Calculated properties

| Formula | Space group | Case | Theory | Remark | E_vac − E_CBM [eV] |
|---|---|---|---|---|---|
| ordered W₀.₄Mo₀.₆Se₂ | #8 | freestanding sheet, 2 ML | r2SCAN+D3(BJ) | doubtful | 3.87 |
| Al₃B₂As₅ | #44 | (100) face, d_slab = 3.7 Å | PBEsol | - | 4.08 |